formula & space group & functional & result \\
\hline
Dy1 Mg2 Rh3 & P4/mmm, tetragonal & phonons alone in r2SCAN, at 300 K & electron λ$_{mfp}$ (300 K, r2SCAN) 22.1 nm \\
B2 Hf1 O5 & P2$_{1}$/c, monoclinic & r2SCAN, quasi-harmonic to first order & r2SCAN-calculated average linear thermal expansivity at room temperature 4.4 10⁻⁶/K; mean linear CTE (300–1000 K, r2SCAN) 6.1 10⁻⁶/K; r2SCAN-calculated mean Grüneisen constant at room temperature 1.13; α$_{V}$ B$_{T}$ (300 K, r²SCAN) 3.03 MPa/K \\